Computed values

OsO₂F₄ [P6₁, no. 169], +1% equibiaxial strain in (0001); r²SCAN+rVV10+SOC; atomic volume 13 Å³ per atom
LaAlTiO₅ [C2/c, no. 15], (001) biaxial strain, ε∥ = +3%, ε⊥ = 0; HSE06; electron effective mass m* 1.07 m0
NaYIn₂Br₆ [R3, no. 146]; WC (remark: doubtful: it includes the strain energy of another functional's geometry); enthalpy of formation -1.4 eV/atom
Y3FeGa5 [P-62m]; PBEsol; enthalpy of formation -0.6 eV/atom
BaMnCO3F2 [P63/m], spins alternating (0001) planes; LDA (remark: doubtful: it includes the strain energy of another functional's geometry); energy difference ΔE with respect to the ferromagnetically initialised state -0.09 meV per Mn atom
KNaAl₂Ge₂ [P4mm, no. 99], pressure: 4 GPa; PBEsol (remark: without LO-TO splitting); highest-frequency Γ mode without LO–TO splitting 345 cm⁻¹
Ti₂AuNiCu₂In₂ [P-4m2, no. 115]; r²SCAN; elastic stiffness constant C33 166.2 GPa; elastic stiffness constant C44 80.28 GPa; Poisson's ratio νH in the Hill approximation 0.356; longitudinal wave velocity of the polycrystalline aggregate 4.633 km s⁻¹; S-wave velocity of the polycrystalline material 2.189 km s⁻¹; θD from elastic constants 294.4 K
C₉H₅N [P-1, no. 2], pressure: 2 GPa; RS-DDH; computed lowest direct bandgap 4.856 eV
C₆H₃F₃ [C2/c, no. 15]; r²SCAN0; computed bandgap energy 6.5 eV
BeCdHgS₃ [Cm, no. 8]; PET-MAD-S 1.6 (machine-learned potential); enthalpy of formation -0.7 eV/atom
KBe4As3 [P4/mmm]; HSE06; D_calc 3.585 g/cm3; nearest-neighbor distance averaged over all atoms 2.415 Å; a 3.752 Å; c-axis lattice parameter 9.869 Å; average K-site bond length (20 nearest neighbors) 3.715 Å
BaSeCl [C2/m, no. 12]; r²SCAN; electron effective mass m* 1.27 m0